1. rhombohedral Bi2Se3 (R-3m), interstitial Si: HSE06 hybrid DFT (remark: a lower state may be missing; this method missed its lab check) most positive stable charge state 4 e, q_min (lowest stable charge state) 0.00 e
2. cubic ordered In0.25Al0.75As (P-43m, #215), Br incorporated on the As sublattice, an ordered alloy: HSE06 hybrid DFT most positive stable charge state 2 e, q_min (lowest stable charge state) 0.00 e